Simulation summary

* monoclinic HfZrO₄ in Pc, monoclinic, Ti dopant on a Hf site (Ti(Hf)), polar orthorhombic phase, Hf and Zr in alternate (001) planes, charge -2, spin 1, about C1 symmetry, nucleus: O with 2 Zr at 2.11 to 2.18 Å, 1 Hf at 2.18 Å and 1 Ti at 2.19 Å, 2.19 Å from the atom with the most spin: PBEsol on HSE06 geometries isotropic ¹⁷O hyperfine coupling a 2.19 MHz, axial ¹⁷O hyperfine coupling b (A∥ = a + 2b) 0.69 MHz, quadrupole coupling eQVzz/h of ¹⁷O -0.92 MHz, net spin on the atom (in its Voronoi cell) 0.029 electrons